Simulation summary

formula, case, method, result
the gas-phase reaction Mo(cyclo[CH2CHCHCHCHCHCH])(CO)2 + SiH3NHSiH3 → MoH(cyclo[CH2CHCHCHCHCHCH])(N(SiH3)2)(CO)2, second reactant: a molecular model of an imide bridge; surface modeled: silicon nitride, ωB97X-D3(BJ), H–N distance in the product (broken bond) 3.59 Å; BO_Mayer(H–N) of the broken bond in the product 0.00; d(Mo–H) of the new bond in the product 1.69 Å; Mayer bond index for the Mo-H bond formed in the product 0.80; d(Mo–N) of the new bond in the product 2.17 Å; Mayer bond index for the Mo-N bond formed in the product 0.69
the reactant complex of the gas-phase reaction HN(CH3)2 + SiCl(OSiH3)3 → HCl + Si(OSiH3)3(N(CH3)2), singlet; second reactant: a molecular model of a chloride; surface modeled: silica, ωB97X-D3(BJ), r(H–N) of the scissile bond 1.01 Å; Mayer bond order for the hydrogen–nitrogen bond that undergoes cleavage in the reaction 0.95; r(Si–Cl) of the scissile bond 2.05 Å; Mayer bond order for the silicon–chlorine bond that undergoes cleavage in the reaction 1.12; H–Cl distance (bond formed in the reaction) 2.85 Å; bond order (Mayer) of the H–Cl bond formed on going from reactants to products 0.00
the gas-phase reaction NH3 + cyclo[OSiH2OSiH2OSiH2OSiH2] → NH2SiH2OSiH2OSiH2OSiH2OH, second reactant: a molecular model of a siloxane ring of four Si; surface modeled: silica, ωB97X-D3(BJ), H–N distance in the product (broken bond) 4.11 Å; BO_Mayer(H–N) of the broken bond in the product 0.00; d(H–O) of the new bond in the product 0.97 Å; Mayer bond index for the H-O bond formed in the product 0.91; d(Si–N) of the new bond in the product 1.70 Å; Mayer bond index for the Si-N bond formed in the product 1.23
gas-phase reaction Hf(MeCp)2(CH3)2 + SiH3NHSiH3 → Hf(N(SiH3)2)(MeCp)(CH3)2 + MeCpH, second reactant: a molecular model of an imide bridge; surface modeled: silicon nitride; MeCpH: 1-methylcyclopentadiene, ωB97X-D3(BJ), length of the hydrogen–nitrogen bond that reacts in the second reactant 1.01 Å; Mayer bond order of the reacting H-N bond in the second reactant 0.91
product complex of the gas-phase protolysis Nb((CH3)3CN)(N(CH3)2)3 + HCOOH → Nb((CH3)3CN)(N(CH3)2)2(HCOO) + HN(CH3)2, in the singlet electronic state, ωB97X-D3(BJ), H–N distance (bond formed in the reaction) 1.02 Å; bond order (Mayer) of the H–N bond formed on going from reactants to products 0.94
the transition state of the gas-phase silylation Si(CH3)3(N(CH3)2) + SiH4 → CH3Si(CH3)2SiH3 + HN(CH3)2, singlet path, ωB97X-D3(BJ), forming H–N bond length 1.04 Å; Mayer bond order between the bond-forming H and N atoms 0.82
TS of the addition reaction MoO2Br2(g) + NH3(g) → Mo(NH2O)(OH)Br2(g), "triplet pathway, step 2 of 2", ωB97X-D3(BJ), r(H–N) of the scissile bond 1.15 Å; Mayer bond order for the hydrogen–nitrogen bond that undergoes cleavage in the reaction 0.70; H–O distance (bond formed in the reaction) 1.39 Å; bond order (Mayer) of the H–O bond formed on going from reactants to products 0.30; N–O distance (bond formed in the reaction) 1.40 Å; bond order (Mayer) of the N–O bond formed on going from reactants to products 1.03
gas-phase reaction Hf(MeCp)2(CH3)2 + Si(NH2)4 → Hf(NHSi(NH2)3)(MeCp)(CH3)2 + MeCpH, second reactant: a molecular model of an amino group; surface modeled: silicon nitride; MeCpH: 1-methylcyclopentadiene, ωB97X-D3(BJ), length of the hydrogen–nitrogen bond that reacts in the second reactant 1.01 Å; Mayer bond order of the reacting H-N bond in the second reactant 0.95
reactant complex of the gas-phase reaction C6H5NH2 + Si(OH)3(Si(OH)3) → SiH(OH)3 + Si(OH)3(NHC6H5), "singlet; second reactant: a molecular model of an oxygen vacancy, which is an Si-Si bond; surface modeled: silica", ωB97X-D3(BJ), r(H–N) of the scissile bond 1.01 Å; Mayer bond order for the hydrogen–nitrogen bond that undergoes cleavage in the reaction 0.97; length of the Si-Si bond cleaved in the reaction 2.33 Å; MBO of the breaking Si–Si bond 0.89; H–Si distance (bond formed in the reaction) 3.49 Å; bond order (Mayer) of the H–Si bond formed on going from reactants to products 0.00
reactant complex of the gas-phase protolysis Al(N(CH3)2)3 + HCOOH → Al(N(CH3)2)2(HCOO) + HN(CH3)2, in the singlet electronic state, ωB97X-D3(BJ), H–N distance (bond formed in the reaction) 2.70 Å; bond order (Mayer) of the H–N bond formed on going from reactants to products 0.00
the gas-phase addition Nb((CH3)3CN)(N(CH3)2)3 + NH3 → Nb((CH3)3CNH)(N(CH3)2)3(NH2), -, ωB97X-D3(BJ), H–N distance in the product (broken bond) 2.46 Å; BO_Mayer(H–N) of the broken bond in the product 0.00; d(Nb–N) of the new bond in the product 2.01 Å; Mayer bond index for the Nb-N bond formed in the product 1.17; d(H–N) of the new bond in the product 1.01 Å; Mayer bond index for the H-N bond formed in the product 0.94
the transition state of the gas-phase reaction HN(CH3)2 + cyclo[NHSiH2NHSiH2] → CH3N(CH3)SiH2NHSiH2NH2, singlet path; second reactant: a molecular model of a silazane ring of two Si; surface modeled: silicon nitride, ωB97X-D3(BJ), breaking H–N bond length 1.14 Å; breaking-bond H-N MBO 0.67; breaking Si–N bond length 2.39 Å; breaking-bond Si-N MBO 0.34; forming H–N bond length 1.51 Å; Mayer bond order between the bond-forming H and N atoms 0.31